normal Si-O bond in the near-interface region of SiO₂ on the polar faces of GaN, 1.3 Å into the amorphous SiO2 from interface 1, the Ga face, (0001), of GaN against SiO2, total charge 0, reaction: among the atoms of Si-O + HCl, a step that breaks O-H and forms O-H by r2SCAN (remark: one path at one site in one model; a more direct path may be much lower; not checked against measurements) -> forward barrier 1.06 eV, reverse barrier 1.26 eV
O vacancy near the interface of SiO₂ on Si₀.₅Ge₀.₅(001) at the in-plane lattice constant of Si, 0.9 Å into the Si0.5Ge0.5 from interface 1, total charge 0, reaction: Si-Si + HF → Si-F + H-Si by HISS (remark: one path at one site in one model; the reactants have a lower arrangement; not checked against measurements) -> forward barrier 0.86 eV, reaction energy (final less initial state) -1.83 eV
an As dangling bond (backed by two Ga and one In) near the interface of Al2O3 on In0.5Ga0.5As(110), 1.1 Å into the In0.5Ga0.5As from interface 2, the lower (110) face of In0.5Ga0.5As against Al2O3, total charge 0, reaction: As-H → bare As + H on a nearby anion by HISS (remark: one path at one site in one model; an end point may not be fully relaxed; more than one step, with one saddle converged; the path dips below its start; not checked against measurements) -> forward barrier 0.95 eV
an O vacancy near the interface of amorphous ZrO2 on amorphous Al2O3, 1.9 Å into the amorphous Al2O3 from interface 1, total charge +2, reaction: H in the O vacancy + H on a nearby anion → the vacancy + H2 by HISS (remark: one path at one site in one model; an end point may not be fully relaxed; the reactants have a lower arrangement; not checked against measurements) -> forward barrier 0.30 eV
OSi2≡Si• centre near the SiO₂ interface on Si(001) (model 3), 0.7 Å into the Si from interface 2, total charge +1, reaction: Si-H + H in a bond of the channel → bare Si + H2 by HISS (remark: one path at one site in one model; the H2 is bound to the site; the same calculation in HSE06 missed its lab check) -> forward barrier 1.35 eV, reverse barrier 0.90 eV, reaction energy (final less initial state) 0.45 eV